{"compound": "β-Si3N4(0001) with F and NH coverages of 6.0 and 6.0 nm⁻²", "system": "etch step (*N)2SiF2 + H(g) → (*N)SiF2• + *NH (H• breaking the Si-N back bond, from the N side; once the site has reacted with 1 HF; the site also has a dative bond to *NH2), supercell cross-section 1.50 nm²", "method": "r²SCAN+rVV10", "remark": "not checked against measurements", "initial-state adsorption energy Ead (negative for binding) [eV]": -0.06, "E_rxn (product minus isolated reactants) [eV]": 0.81, "reaction energy from separated reactants to product at the most favorable site found [eV]": -0.05}